TaGeSb [P4/nmm, tetragonal] was studied in LDA (remark: doubtful: it includes the strain energy of another functional's geometry), where its ΔE_f equals -0.27 eV/atom. KS₈ [C2/m, monoclinic] (at 1.5 GPa) was studied in PBEsol, where its atomic volume equals 23.3 Å³ per atom. SnGeSeTe [Pmmm, orthorhombic] (at 1 GPa) was studied in r2SCAN-L, where its atomic volume equals 27.0 Å³ per atom. Within PET-OMat-S (machine-learned potential), AlZnRh₄Sc₂ [R3̄m, rhombohedral] is found to have a modulus of rigidity (Hill average) of 69.58 GPa, a VRH-averaged elastic modulus E of 181.2 GPa, a C11 of 246.3 GPa, a C12 of 107.6 GPa, a C13 of 104.5 GPa and a C33 of 250.0 GPa. CuAg₃Br₈ [R3̄m, rhombohedral] (at 2 GPa) was studied in r2SCAN, where its volume strain ε_V equals -4.021 %. Within PET-OMat-S (machine-learned potential), Ru₂Mo [C2/m, monoclinic] (ε_[100] = +2%, uniaxial) is found to have a strain energy E_s of 5.501 meV/atom and a uniaxial tensile stress (negative in compression) of 5.976 GPa. Within HSE06+D3, GaAlS₂Se [Cmc2₁, orthorhombic] (biaxially strained by +0.8% in the (010) plane) is found to have a longest Ga bond length in the first coordination shell of 2.379 Å and an out-of-plane strain normal to (010) of -0.607 %. Within HSE06, CuPdHf [I4mm, tetragonal] (biaxially strained by -1% in the (110) plane) is found to have a calculated E_g of 0.00 eV. SnCr₂NiO₆ [R3, rhombohedral] (biaxially strained by -0.75% in the (112̄0) plane) was studied in SevenNet-l3i5 (machine-learned potential), where its strain energy E_s equals 1.013 meV/atom and its direction-averaged in-plane stress σ_ip (positive for tension) equals -2.000 GPa. AuSbTe₂ [Amm2, orthorhombic] was studied in PET-MAD-S 1.6 (machine-learned potential), where its lowest optical-branch frequency at the BZ center (negative for an imaginary mode) equals 70.06 cm^-1. Within PBEsol, Al₃CuRu [I4mm, tetragonal] (shear strain of +6.75% between the [110] and [001] directions) is found to have a calculated E_g of 0.00 eV. Within SCAN, Ag2PtF6 [P-3m1] is found to have a lowest optical-branch frequency at the BZ center (negative for an imaginary mode) of -103.1 cm^-1. Zn₆Ag₂Mg [C2/m, monoclinic] was studied in HSE06, where its electronic density of states near the Fermi level (within about 0.2 eV) equals 0.213 states/eV per atom. Mo₂VTi₂ [R3̄m, rhombohedral] (at 4 GPa) was studied in HSE06, where its calculated E_g equals 0.00 eV. In2Ga3As3Sb2 [R3m] was studied in r2SCAN+D3(BJ), where its calculated E_g equals 0.00 eV. Within PBEsol, Ag₂Si₃ [P3̄m1, trigonal] is found to have a ΔE_f of 0.35 eV/atom. PtTi₃ [Pm3̄n, cubic] was studied in SevenNet-l3i5 (machine-learned potential), where its ΔE_f equals -0.69 eV/atom. BiTl2FeO6 [R3] was studied in HSE06 (remark: not the ground state), where its density equals 9.392 g/cc, its average nearest-neighbor distance equals 2.101 Å, its cell length a equals 5.632 Å, its length of lattice vector c equals 14.86 Å and its average Tl-site bond length (6 nearest neighbors) equals 2.297 Å. Within HSE06, BiLaGeN₂O₂ [P3m1, trigonal] (keeping the LaLuGeN₂O₂ lattice) is found to have a calculated smallest valence-to-conduction band gap at the same k-point of 2.366 eV. Within SevenNet-l3i5 (machine-learned potential), BeZnSeTe [P3m1, trigonal] is found to have an atomic volume of 23.5 Å³ per atom. Within HSEsol, La₂MgO₄ [Cmce, orthorhombic] is found to have a calculated E_g of 4.78 eV. Within r2SCAN+rVV10, CoAsS3 [C2/m] is found to have an average As-site bond length (4 nearest neighbors) of 2.401 Å. Within PBEsol, Na2H4AlO4Cl [P4/nmm] is found to have a lowest optical-branch frequency at the BZ center (negative for an imaginary mode) of 86.59 cm^-1, an average electronic part of the relative permittivity of 2.421, a n_∞ (orientational average) of 1.556 and a birefringence n_∥ − n_⊥ relative to the optic axis of -0.015. Within HSE06, Mo₂W₃Nb₃ [Cmm2, orthorhombic] is found to have a calculated E_g of 0.00 eV. InRh₆Ir [P4/mmm, tetragonal] was studied in LDA (remark: doubtful: the average over energy may be far from the value at the Fermi level itself, and can even change the other way), where its electronic density of states near the Fermi level (within about 0.2 eV) equals 0.910 states/eV per atom. Within PBE, Ni₂CoY [R3m, rhombohedral] is found to have a magnetic moment per atom of 0.07 μB/atom. Within LDA, YCuNiGe2 [I-4m2] is found to have an electronic density of states near the Fermi level (within about 0.2 eV) of 0.387 states/eV per atom. Within AM05, CrHfCN [P21/c] is found to have an electronic density of states near the Fermi level (within about 0.4 eV) of 0.511 states/eV per atom, a spin polarization P close to the Fermi level of 53.73 % and a max. atomic spin moment m_s of 2.359 Bohr magnetons. Within r2SCAN, Sn₆AgNi [R3̄, rhombohedral] is found to have an atomic volume of 24.2 Å³ per atom. Pd₉MnNb₂ [P4/mmm, tetragonal] was studied in r2SCAN, where its atomic volume equals 15.2 Å³ per atom. La2Pt2In [P4/mbm] was studied in PBEsol, where its density equals 10.89 g/cc, its average nearest-neighbor distance equals 2.945 Å, its cell length a equals 7.845 Å, its length of lattice vector c equals 3.880 Å and its average La-site bond length (6 nearest neighbors) equals 3.031 Å. B20 CoSi [P2₁3, cubic] (biaxially strained by +1.5% in the (110) plane) was studied in r2SCAN, where its calculated E_g equals 0.00 eV.